DFT results

transition-state theory on HSE06-D3(BJ)//r²SCAN+rVV10 gives trimethylindium adsorbed on a full inhibitor layer of aniline (bound by aniline + OH* → C6H6N* + H2O; 4.2 per nm²) on a-HfO$_{2}$ with an OH site density of 6.7 sites/nm² (1.19 nm² supercell) (remark: not checked against measurements; one patch of a glass that a learned potential made; with estimated vibrations) a molecular desorption activation energy from the local Arrhenius slope at 250 °C of 0.57 eV, a log10(k$_{des}$/s⁻¹) for molecular desorption at 150 °C of 9.5, a log10(k$_{des}$/s⁻¹) for molecular desorption at 250 °C of 10.8 and a log10(k$_{des}$/s⁻¹) for molecular desorption at 350 °C of 11.7.